BaPb2I6 [R-3m], I_{Pb}× defect, 36 atoms/cell by rVV10 => mean outward shift of the defect site's first shell of neighbours 0.096 Å, largest shift of a host atom 0.570 Å
BaPtGa [P2_13], V_{Ga}× defect, 24 atoms/cell by PBEsol => mean outward shift of the defect site's first shell of neighbours -0.808 Å, largest shift of a host atom 0.815 Å
Mg2Y3Au3Zn [Cm], Au_{Mg}× defect, 27 atoms/cell by r2SCAN => mean outward shift of the defect site's first shell of neighbours -0.025 Å, largest shift of a host atom 0.205 Å
Pb2AuI7 [P-1], V_{I}× defect (site 4 of 4), 30 atoms/cell by r2SCAN => mean outward shift of the defect site's first shell of neighbours 0.413 Å, largest shift of a host atom 0.523 Å
HfPd6Al [P4/mmm], V_{Al}× defect, 32 atoms/cell by r2SCAN => mean outward shift of the defect site's first shell of neighbours 0.024 Å, largest shift of a host atom 0.083 Å
CaLa2Zn [Immm], neutral Ca vacancy, 36-atom cell by PBEsol => mean outward shift of the defect site's first shell of neighbours -0.089 Å, largest shift of a host atom 0.560 Å
CrCo2GaC [P4/mmm], V_{C}× defect, 30 atoms/cell by PBEsol => mean outward shift of the defect site's first shell of neighbours -0.077 Å, largest shift of a host atom 0.150 Å
CaCuZnAl [R3m], Ca_{Al}× defect, 32 atoms/cell by r2SCAN => mean outward shift of the defect site's first shell of neighbours 0.090 Å, largest shift of a host atom 0.324 Å